DFT results

formula & space group & theory & unit-cell parameter a [angstrom] & b [angstrom] & lattice constant c [angstrom] & lattice parameter β [°] \\
\hline
tantalum pentachloride & C2/m & DFT (r2SCAN) & 19.001 & 18.079 & 6.048 & 90.62 \\